DFT results

The reaction CoCp2 → C10H9Co* + H* (by C-H scission; CoCp2 = bis(cyclopentadienyl)cobalt) on clean Cu(111) (lateral cell area: 0.88 nm²) was studied in r2SCAN+rVV10, where its QTAIM charge of the reacting Cu atom at the transition state equals 0.16 e, its QTAIM charge of the reacting C atom at the transition state equals -0.22 e and its QTAIM charge of the reacting H atom at the transition state equals -0.07 e.